Benchmark for MAX-phase Zr2InN

Lattice constant a. Calculations give 3.292 Å with r2SCAN and 3.257 Å with PBEsol. Experiment gives 3.27 Å (MAX phase).

Lattice constant c. Calculations give 14.77 Å with PBEsol and 14.9 Å with r2SCAN. Experiment gives 14.83 Å (MAX phase).

Density. Calculations give 7.4 g/cm³ with r2SCAN, 7.76 g/cm³ with LDA, 7.33 g/cm³ with PBE, 7.58 g/cm³ with PBEsol and 7.46 g/cm³ with r2SCAN+rVV10. Experiment gives 7.53 g/cm³ (hexagonal, X-ray density).